When F6InPV (P3, no. 143) is calculated with PBEsol+SOC, the largest on-site spin moment is 2.607 μB and the largest orbital moment magnitude on any atom is 0.055 μB.

When Zr3Ti3Ge2As (P-62m) is calculated with BLYP, the calculated bandgap energy is 0.00 eV.

When half-Heusler GeNiZr (F-43m, no. 216) (+3% biaxial strain in the (001) plane) is calculated with DFT-r2SCAN (remark: without LO-TO splitting), the highest-frequency Γ mode without LO–TO splitting is 243 cm-1.

When Pt3Si3Ti2Zr (P3m1, no. 156) is calculated with DFT-HSE06, the calculated bandgap energy is 1.76 eV.

We ran DFT-PBEsol on CGaOY (R-3m, no. 166) (-4.5% uniaxial strain along [1-100], other dimensions held) and found that its ε(0) is 19.2.

We ran rVV10 on HfSeTe (C2/m, no. 12) (at 6 GPa) and found that its lowest Γ-point phonon frequency excluding acoustic modes (imaginary reported as negative) is 62.38 cm-1.

When AsCa2CdSb (Cmc21, no. 36) (on the lattice of Ca2MgAsSb) is calculated with DFT-r2SCAN, the lowest Γ-point phonon frequency excluding acoustic modes (imaginary reported as negative) is 54.76 cm-1.

When ZrSnS4 (I-4) is calculated with DFT-r2SCAN, the average electron effective mass is 0.67 m₀.

We ran DFT-HSE06 on AuGa3Sc2 (P3m1, no. 156) (remark: without LO-TO splitting) and found that its highest-frequency Γ mode without LO–TO splitting is 255 cm-1.

We ran rSCAN on Br6Li2PTl (R-3, no. 148) (remark: doubtful: it includes the strain energy of another functional's geometry) and found that its ΔHf is -1.09 eV/atom.

When As2BaNa4 (R-3m, no. 166) is calculated with SG4, the second-order elastic constant C13 is 13.38 GPa, the second-order elastic constant C33 is 43.23 GPa, the second-order elastic constant C44 is 15.14 GPa, the VRH Poisson's ratio is 0.239, the vL (polycrystal) is 3.871 km/s and the shear sound speed (polycrystalline) is 2.266 km/s.

When Ir7Nb (Fm-3m, no. 225) is calculated with OFR2, the atomic volume is 14.4 Å3/atom.